formula & symmetry & case & functional & remark & result & experiment \\
\hline
MgCd2Te3 & #44 & temperature: 300 & Boltzmann equation in r²SCAN & - & κl,avg at room temperature (r²SCAN) 5 W/m-K; lattice contribution to the thermal conductivity along the least conducting axis at room temperature, calculated by solving the BTE with the r²SCAN functional 4.79 W/m-K; κph anisotropy ratio (max/min, 300 K, r2SCAN-BTE) 1.08; mean relative phonon linewidth at room temperature (BTE, r2SCAN) 1.57 %; proportion of κL due to wave-like phonon tunnelling at room temperature (Boltzmann equation, r2SCAN) 1.57 % & - \\
ZnAs2 & #14 & temperature: 300 & Boltzmann equation in r²SCAN & - & κl,avg at room temperature (r²SCAN) 8.2 W/m-K; lattice contribution to the thermal conductivity along the least conducting axis at room temperature, calculated by solving the BTE with the r²SCAN functional 7.17 W/m-K; κph anisotropy ratio (max/min, 300 K, r2SCAN-BTE) 1.43; mean relative phonon linewidth at room temperature (BTE, r2SCAN) 1.02 %; proportion of κL due to wave-like phonon tunnelling at room temperature (Boltzmann equation, r2SCAN) 2.48 % & - \\
double perovskite Sr2ScNbO6 & #14 & temperature: 300 & Boltzmann equation in r²SCAN & - & κl,avg at room temperature (r²SCAN) 3.19 W/m-K; lattice contribution to the thermal conductivity along the least conducting axis at room temperature, calculated by solving the BTE with the r²SCAN functional 3.06 W/m-K; κph anisotropy ratio (max/min, 300 K, r2SCAN-BTE) 1.08; mean relative phonon linewidth at room temperature (BTE, r2SCAN) 3.20 %; proportion of κL due to wave-like phonon tunnelling at room temperature (Boltzmann equation, r2SCAN) 21.00 % & - \\
Sr2BeO3 & #15 & temperature: 300 & Boltzmann equation in r²SCAN & - & κl,avg at room temperature (r²SCAN) 2.62 W/m-K; lattice contribution to the thermal conductivity along the least conducting axis at room temperature, calculated by solving the BTE with the r²SCAN functional 2.17 W/m-K; κph anisotropy ratio (max/min, 300 K, r2SCAN-BTE) 1.58; mean relative phonon linewidth at room temperature (BTE, r2SCAN) 4.62 %; proportion of κL due to wave-like phonon tunnelling at room temperature (Boltzmann equation, r2SCAN) 12.43 % & - \\
Na5UO5 & C2/m & temperature: 300 & Boltzmann equation in r²SCAN & without scattering by spins & κl,avg at room temperature (r²SCAN) 2.81 W/m-K; lattice contribution to the thermal conductivity along the least conducting axis at room temperature, calculated by solving the BTE with the r²SCAN functional 2.44 W/m-K; κph anisotropy ratio (max/min, 300 K, r2SCAN-BTE) 1.37 & - \\
CdTe & - & temperature: 300 & Boltzmann equation in r²SCAN & - & κl,avg at room temperature (r²SCAN) 6.18 W/m-K; lattice contribution to the thermal conductivity along the least conducting axis at room temperature, calculated by solving the BTE with the r²SCAN functional 6.18 W/m-K; κph anisotropy ratio (max/min, 300 K, r2SCAN-BTE) 1.00; mean relative phonon linewidth at room temperature (BTE, r2SCAN) 2.70 %; proportion of κL due to wave-like phonon tunnelling at room temperature (Boltzmann equation, r2SCAN) 1.77 % & thermal conductivity = 0.06 W/(cm K) (298 K, approximate value) \\
MgCr2Se4 & #12 & temperature: 300 & Boltzmann equation in r²SCAN & without scattering by spins & κl,avg at room temperature (r²SCAN) 6.15 W/m-K; lattice contribution to the thermal conductivity along the least conducting axis at room temperature, calculated by solving the BTE with the r²SCAN functional 2.92 W/m-K; κph anisotropy ratio (max/min, 300 K, r2SCAN-BTE) 3.07 & - \\
Sr3Ge2O7 & #139 & temperature: 300 & Boltzmann equation in r²SCAN & - & κl,avg at room temperature (r²SCAN) 7.8 W/m-K; lattice contribution to the thermal conductivity along the least conducting axis at room temperature, calculated by solving the BTE with the r²SCAN functional 5.17 W/m-K; κph anisotropy ratio (max/min, 300 K, r2SCAN-BTE) 1.76; mean relative phonon linewidth at room temperature (BTE, r2SCAN) 2.52 %; proportion of κL due to wave-like phonon tunnelling at room temperature (Boltzmann equation, r2SCAN) 6.97 % & - \\
MnIrBr6 & R-3 & temperature: 300 & Boltzmann equation in r²SCAN & without scattering by electrons or spins & κl,avg at room temperature (r²SCAN) 1.37 W/m-K; lattice contribution to the thermal conductivity along the least conducting axis at room temperature, calculated by solving the BTE with the r²SCAN functional 1.25 W/m-K; κph anisotropy ratio (max/min, 300 K, r2SCAN-BTE) 1.29 & - \\
Cd3MnTe4 & #121 & temperature: 300 & Boltzmann equation in r²SCAN & without scattering by spins & κl,avg at room temperature (r²SCAN) 4.9 W/m-K; lattice contribution to the thermal conductivity along the least conducting axis at room temperature, calculated by solving the BTE with the r²SCAN functional 4.74 W/m-K; κph anisotropy ratio (max/min, 300 K, r2SCAN-BTE) 1.05 & - \\
Nb3N2 & #71 & temperature: 300 & Boltzmann equation in r²SCAN & without scattering by electrons; metallic, and in good metals electrons carry most of the heat; the lattice part leaves out scattering by electrons, so may be too high & κl,avg at room temperature (r²SCAN) 26.54 W/m-K; lattice contribution to the thermal conductivity along the least conducting axis at room temperature, calculated by solving the BTE with the r²SCAN functional 19.60 W/m-K; κph anisotropy ratio (max/min, 300 K, r2SCAN-BTE) 1.68 & - \\
Cu2GaBS4 & #121 & temperature: 300 & Boltzmann equation in r²SCAN & - & κl,avg at room temperature (r²SCAN) 8.26 W/m-K; lattice contribution to the thermal conductivity along the least conducting axis at room temperature, calculated by solving the BTE with the r²SCAN functional 6.71 W/m-K; κph anisotropy ratio (max/min, 300 K, r2SCAN-BTE) 1.35; mean relative phonon linewidth at room temperature (BTE, r2SCAN) 1.75 %; proportion of κL due to wave-like phonon tunnelling at room temperature (Boltzmann equation, r2SCAN) 1.91 % & - \\
CdGa4As4S & R3m & temperature: 300 & Boltzmann equation in r²SCAN & - & κl,avg at room temperature (r²SCAN) 16.02 W/m-K; lattice contribution to the thermal conductivity along the least conducting axis at room temperature, calculated by solving the BTE with the r²SCAN functional 9.47 W/m-K; κph anisotropy ratio (max/min, 300 K, r2SCAN-BTE) 2.04; mean relative phonon linewidth at room temperature (BTE, r2SCAN) 0.70 %; proportion of κL due to wave-like phonon tunnelling at room temperature (Boltzmann equation, r2SCAN) 1.00 % & - \\
Ag2MgGeO4 & #7 & temperature: 300 & Boltzmann equation in r²SCAN & - & κl,avg at room temperature (r²SCAN) 0.78 W/m-K; lattice contribution to the thermal conductivity along the least conducting axis at room temperature, calculated by solving the BTE with the r²SCAN functional 0.65 W/m-K; κph anisotropy ratio (max/min, 300 K, r2SCAN-BTE) 1.36; mean relative phonon linewidth at room temperature (BTE, r2SCAN) 7.30 %; proportion of κL due to wave-like phonon tunnelling at room temperature (Boltzmann equation, r2SCAN) 47.00 % & - \\
WOI2Br & #136 & temperature: 300 & Boltzmann equation in r²SCAN+rVV10 & relaxed again to an a axis 7% shorter than its try's & κl,avg at room temperature (r²SCAN) 6.87 W/m-K; lattice contribution to the thermal conductivity along the least conducting axis at room temperature, calculated by solving the BTE with the r²SCAN functional 0.49 W/m-K; κph anisotropy ratio (max/min, 300 K, r2SCAN-BTE) 39.99; mean relative phonon linewidth at room temperature (BTE, r2SCAN) 1.27 %; proportion of κL due to wave-like phonon tunnelling at room temperature (Boltzmann equation, r2SCAN) 0.63 % & - \\
LaScGe2O7 & #14 & temperature: 300 & Boltzmann equation in r²SCAN & - & κl,avg at room temperature (r²SCAN) 3.41 W/m-K; lattice contribution to the thermal conductivity along the least conducting axis at room temperature, calculated by solving the BTE with the r²SCAN functional 3.31 W/m-K; κph anisotropy ratio (max/min, 300 K, r2SCAN-BTE) 1.07; mean relative phonon linewidth at room temperature (BTE, r2SCAN) 1.88 %; proportion of κL due to wave-like phonon tunnelling at room temperature (Boltzmann equation, r2SCAN) 15.13 % & - \\